Computed values

the gas-phase reaction Ti(NMe2)3(OCH2CF3) → Ti(NMe2)3 + OCH2CF3 | a collision-limit estimate on ωB97M-V//PBE0-D3(BJ) (remark: not checked against measurements; unsure, as CCSD(T) disagrees) | log10 of an upper bound on the high-pressure rate constant in s⁻¹ (200 °C) -28.9 | log10 of an upper bound on the high-pressure rate constant in s⁻¹ (300 °C) -20.3 | log10 of an upper bound on the high-pressure rate constant in s⁻¹ (400 °C) -14.3